| Crystal | System | Functional | Remark | Result |
|---|---|---|---|---|
| reaction of H$_{3}$PO$_{4}$ with Ge(OH)$_{2}$F–OGe(OH)$_{3}$ (model compound for GeO$_{2}$) that cleaves the Ge–O linkage in aqueous solution | 3 additional explicit H₂O, etchant at 1 mol L⁻¹, associative reaction path | LC-ωPBE-D3(BJ)/SMD//B3LYP-D4 | this method missed its lab check | activation free energy at 25 °C (largest rise from the reactants or any earlier minimum) 44.2 kJ/mol; decadic logarithm of the Eyring–Polanyi rate per bond in s⁻¹ at 25 °C with etchant at 1 mol dm⁻³ 5.0 |
| the aqueous cleavage of the Sc-N bond of Sc(OH)2(H2O)-NHSc(OH)2(H2O) (a cluster model of ScN) by H2O2 (keeping its O-O bond) | 3 further explicit waters, etchant at 1 mol/L, a path on which the metal first binds the new group | ωB97M-V/SMD//B3LYP-D4 | this method missed its lab check; the metal has fewer neighbors than in many solids, so may react far more easily than its film; the metal may hold too few waters; ωB97M-V's barriers on metals are below measured ones; forms with a further bridge, which can be much lower, were left out | activation free energy at 25 °C (largest rise from the reactants or any earlier minimum) 58.6 kJ/mol; decadic logarithm of the Eyring–Polanyi rate per bond in s⁻¹ at 25 °C with etchant at 1 mol dm⁻³ 2.5 |
| aqueous cleavage of the Si-O bond of Si(CH3)3-OSiH3 (a cluster model of a low-k organosilicate) by H2O2 (keeping its O-O bond) | 3 additional explicit H₂O, etchant at 1 mol L⁻¹, associative reaction path | ωB97M-V/SMD//B3LYP-D4 | this method missed its lab check | activation free energy at 25 °C (largest rise from the reactants or any earlier minimum) 136.5 kJ/mol; decadic logarithm of the Eyring–Polanyi rate per bond in s⁻¹ at 25 °C with etchant at 1 mol dm⁻³ -11.1; log_10 of the per-bond second-order Eyring rate constant (M⁻¹ s⁻¹) at 25 °C in the dilute limit -11.1 |
| Si–Si bond rupture in aqueous medium with HF as the etching species (silicon represented by the cluster SiHF$_{2}$–SiH$_{3}$) | 3 additional explicit H₂O, etchant at 1 mol L⁻¹, associative reaction path | ωB97M-V/C-PCM//B3LYP-D4 | this method missed its lab check | activation free energy at 25 °C (largest rise from the reactants or any earlier minimum) 88.5 kJ/mol; decadic logarithm of the Eyring–Polanyi rate per bond in s⁻¹ at 25 °C with etchant at 1 mol dm⁻³ -2.7 |
| the aqueous cleavage of the Si-O bond of Si(OH)2-O in the ring Si(OH)2O(SiH2O) (a cluster model of strained SiO2) by H3PO4 | 3 further explicit waters, etchant at 1 mol/L, associative path | LC-ωPBE-D3(BJ)/SMD//B3LYP-D4 | this method missed its lab check | activation free energy at 25 °C (largest rise from the reactants or any earlier minimum) 25.8 kJ/mol; decadic logarithm of the Eyring–Polanyi rate per bond in s⁻¹ at 25 °C with etchant at 1 mol dm⁻³ 8.3 |
| cleavage of the Si–Si bond in the Si cluster model Si(SiH$_{3}$)$_{3}$-SiH$_{3}$ by aqueous OH⁻ | 3 extra explicit H2O, [etchant] = 1 M, direct route, no adduct | LC-ωPBE-D3(BJ)/SMD//B3LYP-D4 | this method missed its lab check | activation free energy at 25 °C (largest rise from the reactants or any earlier minimum) 77.0 kJ/mol; decadic logarithm of the Eyring–Polanyi rate per bond in s⁻¹ at 25 °C with etchant at 1 mol dm⁻³ -0.7 |
| the aqueous cleavage of the Si-N bond of Si(OSiH3)3-NHSiH3 (a cluster model of silicon oxynitride) by water | 3 further explicit waters, in pure water, associative path | ωB97M-V/SMD//B3LYP-D4 | this method missed its lab check; ωB97M-V's Si-N barriers are far below those from measured etch rates | activation free energy at 25 °C (largest rise from the reactants or any earlier minimum) 81.1 kJ/mol; common logarithm of the transition-state theory (TST) rate per bond per second in pure water at 25 °C -1.4 |
| the aqueous oxidation of the Si-Si bond of Si(SiH3)(PH2)(OH)-SiH3 (a cluster model of silicon with phosphorus) by H2O2 | 3 further explicit waters, etchant at 1 mol/L, an alternative to the lowest path found, multistep oxidation | ωB97M-V/C-PCM//B3LYP-D4 | this method missed its lab check | activation free energy at 25 °C (largest rise from the reactants or any earlier minimum) 118.7 kJ/mol |
| the aqueous cleavage of the Si-F bond of Si(OSiH3)(OH)2-F (a cluster model of fluorinated SiO2) by acid hydrolysis with H3O⁺ | 3 further explicit waters, etchant at 1 mol/L, associative path | DLPNO-CCSD(T)/CBS//B3LYP-D4 plus ωB97M-V/SMD solvation | this method missed its lab check; probably too high, as the hydronium must stay beside the bond | activation free energy at 25 °C (largest rise from the reactants or any earlier minimum) 112.6 kJ/mol; decadic logarithm of the Eyring–Polanyi rate per bond in s⁻¹ at 25 °C with etchant at 1 mol dm⁻³ -6.9 |
| aqueous cleavage of the Ge-O bond of Ge(GeH3)3-OH (a cluster model of germanium) by F⁻ | 3 additional explicit H₂O, etchant at 1 mol L⁻¹, associative reaction path | PBE0-D3(BJ)/SMD//B3LYP-D4 | this method missed its lab check | activation free energy at 25 °C (largest rise from the reactants or any earlier minimum) 75.8 kJ/mol; decadic logarithm of the Eyring–Polanyi rate per bond in s⁻¹ at 25 °C with etchant at 1 mol dm⁻³ -0.5 |
| Si–O bond cleavage in SiF$_{3}$-OSi(OH)$_{3}$ (a cluster model of SiO$_{2}$) by OH⁻ in aqueous solution | 3 additional explicit H₂O, etchant at 1 mol L⁻¹, associative reaction path | r2SCAN-D4/SMD//B3LYP-D4 | this method missed its lab check | activation free energy at 25 °C (largest rise from the reactants or any earlier minimum) 58.2 kJ/mol; decadic logarithm of the Eyring–Polanyi rate per bond in s⁻¹ at 25 °C with etchant at 1 mol dm⁻³ 2.6 |
| aqueous cleavage of the Si-O bond of Si(OH)-O at a bridgehead of the cage Si(OSiH2O)3SiH (a cluster model of SiO2) by H3PO4 | 3 additional explicit H₂O, etchant at 1 mol L⁻¹, associative reaction path | ωB97M-V/C-PCM//B3LYP-D4 | this method missed its lab check | activation free energy at 25 °C (largest rise from the reactants or any earlier minimum) 78.5 kJ/mol; decadic logarithm of the Eyring–Polanyi rate per bond in s⁻¹ at 25 °C with etchant at 1 mol dm⁻³ -1.0 |